Calculated properties

RPBE at r2SCAN's lattice gives a defect pair of a P vacancy defect and H in an interstitial position in InP (charge 0, C2v symmetry, local vibrational mode: the 3rd highest of 3, a bend or wag of H across its bonds to In and In) (remark: the cell may be too small; may depend on the cell's size and k-points) a harmonic vibrational wavenumber of 552 cm⁻¹.
r²SCAN gives a Ga atom (bonded to 4 O; 2.50 Å from the defect) at interstitial H (charge -1; as a hydroxyl; nearest metals Ga at 2.4 Å, Ga at 2.4 Å, Ga at 2.5 Å, In at 2.6 Å and Ga at 3.1 Å) in indium gallium oxide (amorphous, 1 In per 2 Ga) (remark: such values missed their lab check; a learned potential made the glass; metals trap two of the electrons, and in HSE06 such forms are almost never as stable as charge +1; includes a lasting rearrangement of the glass) a ⁷¹Ga quadrupolar coupling constant C_Q of 13.9 MHz and an asymmetry η$_Q$ of the quadrupole coupling tensor of 0.59.
PBE0-D3(BJ)//ωB97X-D3(BJ) predicts that the reaction of IrF$_6$ with CH$_3$SH to form Ir(CH$_3$S)F$_5$ and HF in the gas phase (remark: the same calculation in ωB97M-V missed its lab check on activation energies; strong spin-orbit coupling is left out) has a 298 K activation enthalpy for the doublet channel measured from the separated-reactant asymptote of 51.9 kJ mol⁻¹.
G0W0@ωB97X-D3(BJ)//ωB97X-D3(BJ) gives gaseous Ru(C6H6)(C4H6) (name: (benzene)(butadiene)ruthenium) (remark: not checked against measurements) a binding energy of occupied level 19 counted down from the HOMO, degenerate levels counted once of 17.9 eV, a binding energy of occupied level 20 counted down from the HOMO, degenerate levels counted once of 19.8 eV, a binding energy of occupied level 21 counted down from the HOMO, degenerate levels counted once of 20.0 eV, a binding energy of occupied level 22 counted down from the HOMO, degenerate levels counted once of 22.0 eV, a binding energy of occupied level 23 counted down from the HOMO, degenerate levels counted once of 24.1 eV and a binding energy of occupied level 24 counted down from the HOMO, degenerate levels counted once of 24.8 eV.